First-principles data

[rev-vdW-DF2] AlClI₂ adsorbed on Al/Cu-terminated η2-CuAl(001) (axes b < c < a): smallest bond length between Al of the adsorbate and Cu of the surface = 2.35 Å, smallest bond length between I of the adsorbate and Al of the surface = 2.76 Å, intramolecular Al–Cl bond length of the adsorbed species = 2.13 Å, longest Al-I bond length in the adsorbate = 2.75 Å